Simulation summary

Formula	Symmetry	System	Theory	Remark	ρ(295 K) of a square wire, w = h = 5 nm [μΩ-cm]	ρ(295 K) of a square wire, w = h = 10 nm [μΩ-cm]	ρ(295 K) of a square wire, w = h = 20 nm [μΩ-cm]
NiAs-type CuSn	#194	J ∥ [-12-10] on (10-11), single crystal, Fuchs-Sondheimer-type diffuse surfaces with p = 0	r²SCAN + a Boltzmann size-effect model	not checked against measurements; its bulk resistivity comes from a calculation that missed its lab check	24.7	14.9	9.98